Simulation summary

formula & space group & case & theory & remark & result \\
\hline
cubic AlRh & Pm3̄m & vacancy-mediated Rh self-diffusion jump, 2.98 Å jump with fractional vector 1, 0, 0 & DFT-r2SCAN & not checked against measurements & activation barrier for the jump 3.57 eV \\
baddeleyite-type HfO₂ & - & Sr–H defect pair (Sr_Hf–Hᵢ), net spin 1 μB at charge -2 and 0 μB at charge -3 & DD-r2SCAN & one charge is never the lowest (negative U); the pair isn't bound at some charges & (-3/-2) thermodynamic transition level above the valence band edge 3.31 eV; (-3/-2) thermodynamic transition level below the conduction band edge 3.27 eV \\
a-InGaZnO₄ obtained at a quenching rate of 270 K ps⁻¹ & - & O atom (bonded to 1 In and 2 Ga; 2.69 Å from the defect) at an O vacancy holding two H (charge +2; as one H on metal and a hydroxyl; the missing O was bonded to 1 In, 1 Ga and 2 Zn; nearest metals Ga at 1.8 Å, In at 2.1 Å, Zn at 2.4 Å, Zn at 2.5 Å and In at 3.5 Å) & DFT-r2SCAN & not checked against measurements; a learned potential made the glass; without the cell's charged background, about 0.2 eV higher per unit of positive charge; with the core hole its sign may differ & initial-state contribution to the O 1s binding energy shift from the average over O atoms in the defect-free film 0.60 eV; ΔEB(O 1s, initial state) with respect to the same site in the defect-free cell 0.19 eV \\
O vacancy in a stack of orthorhombic Hf0.5Zr0.5O2 between TiN(111) electrodes & - & 4.4 Å from the electrode's outer plane at interface 1, in the orthorhombic Hf0.5Zr0.5O2, at a site bonded to 2 Hf + 1 Zr, 6.3×10¹³ per cm² & DFT-r2SCAN & one site in one model & minimum Hf–Hf separation across the vacancy 3.16 Å \\
amorphous SiO₂ with 4.1 OH/nm² & - & band of the antisymmetric C-H stretch of CH3 bonded to Si (6 modes per cell) at the reacting site after the step O-H* + SiMe3Cl → O-SiMe3* + HCl, 1.5 nm² cell & r2SCAN+rVV10 & such values missed their lab check in r2SCAN+rVV10; one small patch, and a learned potential made the glass; the product may have lower forms & harmonic frequency ω of the band's lowest-frequency mode 3078 cm⁻¹; position of the band's highest-lying mode in the harmonic approximation 3105 cm⁻¹ \\
clean CoSi₂(111) surface with Si–Co–Si trilayer termination & - & surface Si atom (bonded to 3 Co and 2 Si, and to Al of the adsorbate; level with the adsorbate-free surface's top heavy atom; one of 3 alike) beside reacted AlHMe2 (split into CH3Al (on Co and Si), H (on Co and Si) and CH3 (on Si)), coverage 0.91 per nm² & RPBE ΔSCF on r2SCAN+rVV10 geometries & its lab check passed, but had no case like this; other products may be lower & Fermi-referenced Si 2p3/2 XPS binding energy calibrated to a single measured peak 98.85 eV; EB(Si 2p3/2) − EB(substrate Si 2p3/2) -0.65 eV \\
a-In-Zn-O (cation ratio In:Zn = 1:5) & - & O atom (bonded to 1 In and 3 Zn; 3.94 Å from the defect) at interstitial H (charge -1; as a hydroxyl; nearest metals Zn at 2.3 Å, Zn at 2.3 Å, Zn at 2.6 Å, Zn at 2.7 Å and Zn at 2.9 Å) & DFT-r2SCAN & such values missed their lab check; a learned potential made the glass; it may ionize in a larger cell; metals trap two of the electrons, and in HSE06 such forms are almost never as stable as charge +1 & C_Q (e²qQ/h) of ¹⁷O 2.65 MHz; asymmetry parameter η of the electric field gradient tensor 0.40 \\
O_i in a-In-Ga-Zn-O (In:Ga:Zn = 1:1:4) & - & at a site where it rests at charge 0 as a peroxide ion, with O bonded to Zn at 1.94 Å, Zn at 2.02 Å, Zn at 2.26 Å, and O bonded to In at 2.11 Å, In at 2.19 Å & DFT-HSE06 & a learned potential made the glass; not checked against measurements, and a related check on crystals missed; one site in one model & (-2/0) thermodynamic transition level above the valence band edge 1.58 eV \\